1. β-Si₃N₄ (space group P6₃/m, No. 176), complex of silicon-site boron and a vacant nitrogen site (B(Si)–Va(N)), charge 0, Cs symmetry: DFT-r2SCAN mean distance from B to 3 N neighbours (for the defect's B) 1.491 Å, net spin moment 0 μB